Simulation summary

r2SCAN meta-GGA predicts that cubic Gd3CCl3 (I4_132, #214) has a highest mode slope of 7.5 cm-1/GPa, a highest mode Gruneisen parameter of 1.02, a least Gruneisen parameter of modes from 50 cm-1 of 0.4 and a bulk modulus of 53 GPa.